formula & space group & case & functional & remark & result \\
\hline
monoclinic LaYAg3Zn & Cm & ε_biax = +1% in the (100) plane & DFT-r2SCAN & - & electronic density of states near the Fermi level (within about 0.2 eV) 0.684 states/eV per atom; strain energy 1.176 meV per atom; average in-plane stress (tensile positive) 0.782 GPa \\
B2 IrAl & Pm-3m & ε_biax = +0.75% in the (111) plane & SCAN+rVV10 & - & strain energy 3.616 meV per atom; average in-plane stress (tensile positive) 4.178 GPa \\
tetragonal PtPd8 & I4/mmm & - & WC & - & electronic density of states near the Fermi level (within about 0.2 eV) 2.136 states/eV per atom \\
tetragonal Na2HCl & P4/mmm & - & SCAN & - & 50th-percentile optical transition energy 8.238 eV \\
monoclinic BaVAs2O8 & C2/m & - & DFT-PBEsol & - & enthalpy of formation -1.9 eV per atom \\
orthorhombic Ca2PN3 & Cmce & - & optPBE-vdW & - & atomic volume 13 Å³/atom \\
IrSnS4 & P2/m & - & rVV10 & - & wavenumber of the lowest-lying optical phonon at the Brillouin zone centre (negative if imaginary) 82.97 cm^-1 \\
trigonal V3Ti2Se7Te3 & P3m1 & - & vdW-DF2 & - & total magnetic moment per atom 0.2 μB/atom \\
CoSb2-type iridium pernitride & - & ε_biax = -2.25% in the (100) plane & DFT-r2SCAN & doubtful & reciprocal of the direction-averaged inverse hole effective mass 0.419 m0 \\
tetragonal WRh2Al & P4/mmm & ε_biax = -2% in the (100) plane & DFT (LDA) & - & atomic volume 13 Å³/atom \\
tetragonal Ti3Ru5 & P4/mmm & - & DFT (LDA) & - & electronic density of states near the Fermi level (within about 0.2 eV) 0.887 states/eV per atom \\
orthorhombic Sr2InBi5 & Cmmm & - & HSE03 & - & atomic volume 31 Å³/atom \\
hexagonal CsSrCO3F & P-6m2 & ε_biax = -1% in the (11-20) plane & DD-PBE0 & - & calculated VBM–CBM gap 8.2 eV \\
orthorhombic Sr3NbN3 & Cmcm & - & DFT-HSE06 & doubtful & reciprocal of the direction-averaged inverse hole effective mass 1.271 m0 \\
La2Ni3MnSi4 & P-4m2 & - & PET-OMat-S (machine-learned potential) & - & G_VRH 58.35 GPa; Hill Young's modulus EH 145.9 GPa; C11 171.5 GPa; C12 47.98 GPa; C13 73.95 GPa; C33 143.0 GPa \\
cubic TaMo & Fd-3m & - & PET-OMat-S (machine-learned potential) & - & compression modulus 222 GPa \\